{"formula": "a Ga vacancy near the interface of Al2O3 on As-terminated In0.5Ga0.5As(001)", "case": "8.4 Å into the In0.5Ga0.5As from interface 2, the lower As-terminated (001) face of In0.5Ga0.5As against Al2O3, at a site bonded to 4 As", "xc": "HSE06", "remark": "one site in one model; the defect moves or rebonds away from this site; this method missed its lab check", "U_eff (q = -1) [eV]": -0.53}
{"formula": "In-Ga-Zn oxide (amorphous, 3:2:1 metal atomic ratio)", "case": "Ga atom (bonded to 4 O; 3.22 Å from the defect) at an O vacancy (charge 0; the missing O was bonded to 1 In, 2 Ga and 1 Zn; nearest metals In at 1.6 Å, Ga at 1.6 Å, Ga at 2.7 Å, Zn at 3.1 Å and Ga at 3.2 Å)", "xc": "r2SCAN", "remark": "such values missed their lab check; a learned potential made the glass; the structure isn't a minimum in HSE06", "nuclear quadrupole coupling constant C_Q of ⁷¹Ga [MHz]": 8.0, "asymmetry parameter of the nuclear quadrupole interaction": 0.18}
{"formula": "Al3Sc", "sg": "No. 221", "case": "beryllium at the scandium position, Δμi ≤ 0 and vacancy E_f ≥ 0 as the only bounds on the rich limits, no limits from other compounds", "xc": "PBEsol on r²SCAN geometries", "remark": "not checked against measurements", "Be impurity formation energy in the Al-rich limit, referenced to bulk Be [eV]": 1.60, "Be impurity formation energy in the Sc-rich limit, referenced to bulk Be [eV]": 3.50}
{"formula": "the gas-phase dissociative electron attachment e⁻ + InMe2(iPr-amd) → InMe(iPr-amd) + CH3⁻", "case": "iPr-amd: N,N'-diisopropylacetamidinato", "xc": "r²SCAN-D4//ωB97X-D3(BJ)", "remark": "not checked against measurements", "thermodynamic threshold energy at 0 K [eV]": 2.64}
{"formula": "missing oxygen atom near the interface of o-Hf0.5Zr0.5O2(100) on a-Al2O3", "case": "5.9 Å into the orthorhombic Hf0.5Zr0.5O2 from interface 1, total charge 0, reaction: among the atoms of the O vacancy + H2, a step that breaks Zr-H and Hf-H and forms Hf-H", "xc": "HSE06", "remark": "one path at one site in one model; not checked against measurements", "FS energy referenced to the separated reactants, neutral site and gas-phase H2 [eV]": -1.10}
{"formula": "Mo", "sg": "No. 229", "case": "ordered alloy formed by replacing 1 out of every 16 Mo atoms with Ca, Mo15Ca cell in Pm-3m, no net charge, uniaxial-stress tension in [100], other stress components zero", "xc": "RPBE", "true stress in tension at 1% strain [GPa]": 3.01, "true stress in tension at 2.5% strain [GPa]": 7.18, "true stress in tension at 5% strain [GPa]": 13.1, "true stress in tension at 7.5% strain [GPa]": 17.8, "true stress in tension at 10% strain [GPa]": 21.1, "true stress in tension at 12.5% strain [GPa]": 22.0}
{"formula": "clean Ir(111)", "case": "band of the antisymmetric deformation of CH3 bonded to O (2 modes per cell) at the reacting site before the step OMe* + H* → MeOH (earlier: MeOH dissociates at a bond to H), 1.0 nm² supercell", "xc": "rev-vdW-DF2", "remark": "not checked against measurements", "IR band intensity per simulation cell (electric field along the surface normal) [km/mol]": 1.3}
{"formula": "diamond (C)", "case": "substitutional molybdenum, charge 0, spin 1, about Td symmetry, nucleus: Mo with 12 C at 1.86 to 2.59 Å, part of the defect and with the most spin", "xc": "r²SCAN on HSE06 geometries", "remark": "not checked against measurements", "⁹⁵Mo nuclear quadrupole coupling constant [MHz]": 0.00}
{"formula": "In-Ga-Zn oxide (amorphous, 3:1:1 metal atomic ratio)", "case": "In atom (bonded to 6 O; 3.19 Å from the defect) at interstitial H (charge -1; as a hydroxyl; nearest metals Zn at 2.5 Å, Ga at 2.7 Å, In at 2.7 Å, Zn at 2.7 Å and In at 2.9 Å)", "xc": "r2SCAN", "remark": "not checked against measurements; a learned potential made the glass; it may ionize in a larger cell; metals trap two of the electrons, and in HSE06 such forms are almost never as stable as charge +1; without the cell's charged background, about 0.2 eV higher per unit of positive charge; with the core hole its sign may differ", "ΔEB(In 1s, initial state) with respect to the pristine-film In average [eV]": 0.20, "ΔEB(In 1s, initial state) with respect to the same site in the defect-free cell [eV]": 0.51}
{"formula": "monoclinic ZrO2", "sg": "P21/c", "case": "Cl on O's site next to Si on Zr's site, charge +1, on the O site with 3 Zr at 2.05 to 2.16 Å, atom: Si with 5 O at 1.71 to 1.86 Å and 1 Cl at 2.32 Å, part of the defect", "xc": "PBEsol ΔSCF on r²SCAN geometries", "remark": "such values missed their lab check; the frozen core may make Si's shifts 10 to 20% too large", "Si 2p BE shift referenced to the silicon-on-zirconium defect with charge 0 [eV]": 0.34}
{"formula": "outdiffusion of nitrogen at the NbSi2(10-12) surface with Si termination", "case": "initial state: most stable site 2.15–4.3 Å deep, final state: most stable subsurface site down to 2.15 Å, moving atom: the most weakly adsorbed of 10 N per cell (9.8 nm⁻²), others remain adsorbed", "xc": "rev-vdW-DF2", "remark": "not checked against measurements; the layer reconstructs the surface, and other reconstructions may be lower; a lower minimum on the inner side makes the barrier from there higher; not the effective barrier, as the route passes a lower minimum that would trap the atom", "energy of the saddle point relative to the starting site, without zero-point energy [eV]": 0.68}
{"formula": "ZrF3-NH2 + HF reaction in water (Zr–N cleavage, cluster model of an oxidized Zr nitride surface)", "case": "with 3 extra explicit water molecules and 1 M etchant, route where the new group first attaches to the metal", "xc": "ωB97M-V/SMD//B3LYP-D4", "remark": "this method missed its lab check; the metal has fewer neighbors than in many solids, so may react far more easily than its film; the metal may hold too few waters; ωB97M-V's barriers on metals are below measured ones", "gas-phase ΔEel part of the activation Gibbs energy at 25 °C [kJ mol⁻¹]": 38.5, "implicit solvation contribution to the free energy barrier at 25 °C [kJ mol⁻¹]": -16.5, "zero-point component ΔE_ZPE of the Gibbs activation energy at 25 °C [kJ mol⁻¹]": 11.6, "ΔH_therm contribution to ΔG‡(25 °C) [kJ mol⁻¹]": -5.1, "entropy correction (-TΔS) to the Gibbs activation energy at 25 °C [kJ mol⁻¹]": 12.2}
{"formula": "substitutional N on an O site with added F near the amorphous Al2O3/amorphous InGaZnO4 interface", "case": "at a depth of 0.2 Å in amorphous InGaZnO4 from interface 1", "xc": "r2SCAN", "remark": "one site in one model; its depth differs with its charge; not checked against measurements", "fluorine binding energy (positive when bound, relative to the free atom) for a charge-conserving reaction at q = +1 [eV]": 4.16, "fluorine binding energy (positive when bound, relative to the free atom) for a charge-conserving reaction at q = 0 [eV]": 3.96, "fluorine binding energy (positive when bound, relative to the free atom) for a charge-conserving reaction at q = -1 [eV]": 4.14, "binding energy Eb referenced to an isolated F atom, positive for a bound state, for the Fermi level at the conduction band minimum of amorphous InGaZnO4 [eV]": 4.14}
{"formula": "TiN(001)/amorphous Ta2O5/TiN(001) with an excess of 5.2 O atoms nm⁻²", "case": "O atom (bonded to 1 Al at 1.79 Å and 1 Ta at 1.87 Å with an angle of 144°; bonded to the added Al; 2.0 Å into the amorphous Ta2O5 from the electrode's outer plane) at Al on Ti's site (0.3 Å outside the electrode's outer plane) in a stack", "xc": "PBEsol ΔSCF on r²SCAN geometries", "remark": "atoms' shifts narrowly missed their lab check; one small model of the interface", "XPS binding-energy shift of O 1s from the same atom's defect-free value [eV]": 0.12, "O 1s binding-energy shift excluding final-state screening, vs. the same atom with no defect [eV]": -0.47, "O 1s ΔBE, final-state part (with defect minus without, same atom) [eV]": 0.59}
{"formula": "HfZrO4", "sg": "Pc", "case": "Sc on Hf's site next to Sr on Hf's site, polar orthorhombic phase, Hf and Zr in alternate (001) planes, charge 0, spin 1/2, about C1 symmetry, nucleus: Hf with 7 O at 2.02 to 2.24 Å, 2.1 Å from the atom with the most spin", "xc": "DD-PBE0 on HSE06 geometries", "remark": "a lower, rearranged state exists; the isotropic part lacks core polarization", "Hf-177 isotropic HFCC [MHz]": -24.1, "dipolar ¹⁷⁷Hf hyperfine coupling constant T (A∥ = a_iso + 2T) [MHz]": -0.80}
{"formula": "RuAl", "sg": "No. 221", "case": "random substitution of aluminum by phosphorus, 6% of Al sites, equivalent to 2.8 per 100 total lattice sites", "xc": "PBEsol", "shortest P–P distance [Å]": 3.16, "d_min(P–Al) [Å]": 2.93, "d_min(P–Ru) [Å]": 2.41, "shortest Al–Al distance [Å]": 2.83, "d_min(Al–Ru) [Å]": 2.50, "shortest Ru–Ru distance [Å]": 2.75}
{"formula": "CCCHC(C)O adsorbed on Rh(100)", "xc": "rev-vdW-DF2", "Bader charge on the adsorbate (net) [e]": -0.95, "ΔWF on adsorption, 1.16 nm² per adsorbate [eV]": 0.34, "highest harmonic vibrational frequency of the adsorbate [cm⁻¹]": 3083}
{"formula": "amorphous gallium zinc oxide with an atomic Ga:Zn ratio of 1:5", "case": "Zn atom (neighbours O at 1.86, 1.95, 1.96 and 2.10 Å; nearest metal Zn at 2.62 Å; 2.49 Å from the defect) at interstitial H (charge +1; as a hydroxyl; nearest metals Zn at 2.4 Å, Zn at 2.5 Å, Zn at 2.6 Å, Zn at 2.8 Å and Zn at 2.8 Å)", "xc": "HSE06 on r²SCAN geometries", "remark": "such values missed their lab check; a learned potential made the glass", "nuclear quadrupole coupling constant C_Q of ⁶⁷Zn [MHz]": 26.1, "asymmetry parameter of the nuclear quadrupole interaction": 0.55}
{"formula": "baddeleyite-type HfO2", "case": "nitrogen at the oxygen position next to nitrogen at the oxygen position, O sites: CN = 3 to Hf, d_avg = 2.08 Å, and CN = 3 to Hf, d_avg = 2.08 Å, M = 1 μB (q = +3), 2 μB (q = +2), metastable at q = +2", "xc": "HISS", "remark": "it has rearranged away from the named sites; such values missed their lab check", "E(q = +3, Req of q = +2) − E(q = +3, Req of q = +3) [eV]": 1.64, "HR factor, q = +3, starting at the q = +2 geometry": 45, "ħΩ (charge +3, +3/+2 configuration coordinate) [meV]": 33, "E(q = +2, Req of q = +3) − E(q = +2, Req of q = +2) [eV]": 1.55, "HR factor, q = +2, starting at the q = +3 geometry": 36, "ħΩ (charge +2, +3/+2 configuration coordinate) [meV]": 39}
{"formula": "alpha-Si3N4", "sg": "No. 159", "case": "manganese at an interstitial site", "xc": "HSE06", "remark": "a lower state may be missing; less sure for a partly filled d or f shell; the host's gap may be too narrow; this method missed its lab check", "transition level ε(0/2−) measured from the VBM [eV]": 5.08, "transition level ε(0/2−) measured down from the CBM [eV]": 1.05}
{"formula": "reaction CH3* → CH2* + H* on Si-terminated NiSi2(111) precovered with 5.2 CH3 per nm²", "case": "1.15 nm² surface supercell", "xc": "harmonic transition-state theory on rev-vdW-DF2", "remark": "this method missed its lab check on clean surfaces' barriers", "log10(kf/s⁻¹) at 200 °C": -3.4, "log10(kf/s⁻¹) at 300 °C": -0.6, "log10(kf/s⁻¹) at 400 °C": 1.3, "log10 kb (s⁻¹ per site, unit coverages) at 300 °C": 6.3}
{"formula": "amorphous indium zinc oxide with an atomic In:Zn ratio of 5:1", "case": "O atom (bonded to 4 In; 2.89 Å from the defect) at interstitial H (charge -1; as H on metal; nearest metals In at 1.7 Å, In at 2.5 Å, In at 3.1 Å, In at 3.3 Å and In at 3.4 Å)", "xc": "HSE06 on r²SCAN geometries", "remark": "such values missed their lab check; a learned potential made the glass; usually not the lowest form at this charge; includes a lasting rearrangement of the glass", "electric quadrupole coupling constant C_Q of the O-17 nucleus [MHz]": 3.79}
{"formula": "amorphous SiO2 surface at a coverage of 4.1 OH per nm²", "case": "C atom (in C6H18N3Ta; bonded to 3 H and N; one of 6 alike) of the adsorbed product of the step O-H* + O-Ta(NMe2)4* → (O)2Ta(NMe2)3* + HNMe2 (earlier: Ta(NMe2)5 binds at O-H and loses NMe2 as HNMe2), θ = 0.69 nm⁻²", "xc": "HSE06 ΔSCF on r²SCAN+rVV10 geometries", "remark": "not checked against measurements; one small patch, and a learned potential made the glass; the surface is metastable, as it has a lower form; the product may have lower forms", "ΔBE(C 1s) referenced to C with 3 H neighbors and one N neighbor in gaseous Ta(NMe2)5 [eV]": 0.26}
{"formula": "Mg monomer at a B step, the kind with triangular microfacets, on Mg(0001)", "xc": "r²SCAN+rVV10", "energy at the lower step edge relative to the terrace [eV]": -0.725}
{"formula": "clean MgO(100)", "case": "reaction Mg(SCH3)2* + 2 H* (on O) → Mg vacancy holding 2 H + Mg(SCH3)2(g) at a top Mg atom (originally bonded to 5 O), surface unit cell of 1.41 nm²", "xc": "rev-vdW-DF2//r²SCAN+rVV10", "remark": "not checked against measurements; a state may be metastable", "desorption energy of the etching product [eV]": 3.17}
{"formula": "4H-SiC", "case": "calcium at the carbon position, 4H, h-site C, charge +3, 1 unpaired electron, Ca off-site, no free-carrier scattering, 1×10²⁰ cm⁻³, direction-averaged", "xc": "r²SCAN + T-matrix and Boltzmann transport", "remark": "this method missed its lab check on dopants that give free carriers; the defect's scattering is probably a little low; leaves out scattering by the defect's spin or reorientation; may not be converged in the phonon mesh; rough, as its electronic state depends on the k-points", "kL (T = 200 K) [W/(m·K)]": 209, "kL (T = 400 K) [W/(m·K)]": 104, "kL (T = 600 K) [W/(m·K)]": 76.0}
{"formula": "In-Ga-Zn oxide (amorphous, 1:4:1 metal atomic ratio)", "case": "Zn atom (bonded to 4 O at 1.90 to 2.00 Å), quenched sample no. 6, free of defects", "xc": "HSE06 on r²SCAN geometries", "remark": "such values missed their lab check; a learned potential made the glass", "nuclear quadrupole coupling constant C_Q of ⁶⁷Zn [MHz]": -13.6}
{"formula": "2-atom Rh nanocluster on the clean (10-10) face of wurtzite-type ZnO", "case": "lowest-energy structure found, unreacted with the surface", "xc": "rev-vdW-DF2", "remark": "the same calculation in r2SCAN+rVV10 missed its lab check; the intact adatom is only metastable; rests on an intact structure that is metastable against reacting with the surface", "average adatom–adatom binding energy per atom of the cluster, isolated-adatom reference (positive = attractive) [eV]": 0.84, "energy required to detach a single atom from the cluster onto the bare surface as an isolated adatom [eV]": 1.68}
{"formula": "XeF2 adsorbed on bare bixbyite In2O3(111)", "case": "coverage 0.56 per nm², intact", "xc": "r²SCAN+rVV10", "remark": "at best metastable, as a reacted form is lower in r2SCAN+rVV10", "closest bonding distance of adsorbate F to surface In [Å]": 2.37, "largest change in d(Xe–F) from the free to the adsorbed molecule [Å]": 0.105}
{"formula": "amorphous phase of Ga2O3", "case": "one N2 molecule, most stable site in a single supercell, center 2.12 Å from the nearest unperturbed host atom, shortest guest–host distance d(N–O) = 2.47 Å", "xc": "r²SCAN+rVV10", "remark": "not checked against measurements; a learned potential made the glass", "ΔE_sol (free gas → dissolved state, negative if exothermic) [eV]": 0.89, "vibrational zero-point contribution to the solution energy E_sol [eV]": 0.07}
{"formula": "HfC", "sg": "Fm-3m", "case": "Re on Hf's site, rich limits set by the pure elements or spontaneous vacancies, ignoring other compounds", "xc": "r2SCAN", "remark": "not checked against measurements", "Re impurity formation energy in the Hf-rich limit, referenced to bulk Re [eV]": 2.53, "Re impurity formation energy in the C-rich limit, referenced to bulk Re [eV]": 1.08}
{"formula": "amorphous In-Ga oxide (In:Ga = 1:5)", "case": "O atom (neighbours Ga at 1.88 Å (which has 5 O), Ga at 1.89 Å (5 O), Ga at 1.98 Å (4 O); 2.93 Å from the defect) at an O vacancy (charge 0; the missing O was bonded to 3 Ga; nearest metals Ga at 1.4 Å, Ga at 1.7 Å, Ga at 2.8 Å, Ga at 3.1 Å and Ga at 3.3 Å), 1 eV broadening, energy scale calibrated to ZnO's measured peak", "xc": "r²SCAN with half a core hole", "remark": "such values missed their lab check; a learned potential made the glass; includes a lasting rearrangement of the glass", "O K-edge onset energy (σ = 0.25 Mb) [eV]": 531.37, "centre of gravity of the oxygen K-edge X-ray absorption spectrum over 528–548 eV [eV]": 539.58, "energy of the 1st of 4 peaks in the oxygen K-edge X-ray absorption spectrum [eV]": 534.7, "absorption peak position E_peak at the O K edge (peak 2 of 4) [eV]": 536.4, "energy position of peak 3 of 4 in the O K-edge absorption spectrum [eV]": 539.6, "photon energy of the 4th of 4 absorption maxima at the oxygen K edge [eV]": 542.2}